compound	symmetry	theory	result
CoFe5MnNi	No. 71	DFT-r2SCAN	unit-cell parameter a 5.695 Å; lattice constant b 5.727 Å; lattice parameter c 5.741 Å
CoMo2Ru5	No. 123	DFT-r2SCAN	unit-cell parameter a 3.801 Å; lattice parameter c 7.545 Å; ρ 11.52 g/cm3; average nearest-neighbor distance 2.653 Å; mean Mo–neighbor distance (12 nearest neighbors) 2.681 Å